DFT results

CdIn2SiAs4 (space group I-42m, no. 121) / HSE06+D3 / formation energy per atom -0.21 eV atom⁻¹